compound & symmetry & case & theory & remark & ionization potential [eV] \\
\hline
CsAcS2(11-20) surface & R-3m & film 4.4 angstroms in thickness & DFT-HSE06 & - & 5.0 \\
Mg2CdZn2Se5(11-20) surface & R3m & film 6.2 angstroms in thickness & DFT-r2SCAN & - & 6.0 \\
InAl3PAs3(11-20) surface & P3m1 & film 4.0 angstroms in thickness & DFT-HSE06 & - & 6.1 \\
ZrSn2S2Se4 & Cm & isolated sheet, 2-layer slab & r2SCAN+D3(BJ) & doubtful & 6.4 \\
Rb3RhH6 & Fm-3m & (110) surface, 12.2 Å film & DFT-HSE06 & - & 4.5 \\
alpha-V2O5(100) surface & - & film 3.5 angstroms in thickness & SG4 & - & 7.5 \\
KNaZnO2 & C2/c & (010) surface, 9.6 Å film & r2SCAN+D4 & - & 2.5 \\
Na2Nb2Se3S(11-20) surface & P3m1 & film 8.7 angstroms in thickness & DFT-r2SCAN & - & 4.6 \\
YScN2(110) surface & I4_1/amd & film 16.6 angstroms in thickness & HSEsol & - & 3.6 \\
Sc4GeTe4(110) surface & C2/m & film 11.3 angstroms in thickness & DFT-r2SCAN & - & 4.7 \\
K2SbBr5(001) surface & C2 & film 15.7 angstroms in thickness & DFT-HSE06 & - & 6.1 \\
Hf4TiSSe9 & - & Ti_Hf⁰ center (site 2 of 4) in a sheet, 30-atom host supercell & HLE17 & - & 7.2 \\
LaZrSbO6(11-20) surface & P312 & film 5.4 angstroms in thickness & r2SCAN+D3(BJ)-ATM & - & 6.8 \\
InAt3 & C2/m & isolated sheet, layer number N = 1 & r2SCAN+SOC & - & 5.1 \\
BiTaO4(010) surface & Cm & film 7.9 angstroms in thickness & SCAN & - & 6.8 \\
Ag2GeSSe2(100) surface & Cmc2_1 & film 6.1 angstroms in thickness & HISS & doubtful: this k-mesh is coarse for a metal & 6.4 \\
AgCdAlTe3(010) surface & Cm & film 6.6 angstroms in thickness & DFT-PBEsol & - & 5.2 \\
SnSeTe(010) surface & Pnma & film 8.0 angstroms in thickness & MS-B86bl & - & 4.8 \\
MgCd2Cl6 & - & sheet & PBEsol+D3 & - & 8.0 \\
BaSr2CrF8 & P-1 & (110) surface, 3.5 Å film & r2SCAN+rVV10 & - & 5.0 \\
Sr2CdAs2(100) surface & Cmc2_1 & film 4.4 angstroms in thickness & DFT (LDA) & - & 2.9 \\
Rb2PBr5(100) surface & I4mm & film 15.4 angstroms in thickness & DFT-r2SCAN & - & 6.0 \\
Rb2MnHgCl6 & Fm-3m & (100) surface, 14.4 Å film & r2SCAN+rVV10 & not the ground state & 5.8 \\
CdGeO3(001) surface & C2/c & film 7.9 angstroms in thickness & DFT-r2SCAN & - & 6.8 \\
Ca2ScBiO6 & P21/c & (010) surface, 8.6 Å film & DFT-PBEsol & - & 6.1 \\
K3Cl2I(11-20) surface & P-3m1 & film 6.9 angstroms in thickness & DFT (LDA) & - & 5.3 \\
LiCl & - & (110) film, about 12 Å thick & DFT-HSE06 & - & 6.8 \\
Pt4S3Se3Te2 & Cm & sheet, 2 layers & rMGGAC & doubtful & 5.6 \\
Ge3SSeTe(010) surface & Cm & film 5.9 angstroms in thickness & DFT-PBEsol & - & 4.8 \\
ScBiTe3 & - & neutral Sc vacancy in a sheet, 35-atom cell & r2SCAN+D3(BJ)-ATM & doubtful & 6.0 \\
Sn2GeSe3(11-20) surface & P3m1 & film 8.2 angstroms in thickness & HISS & - & 5.2 \\
CuBi3O6(110) surface & P2/m & film 9.5 angstroms in thickness & HSEsol & - & 6.1 \\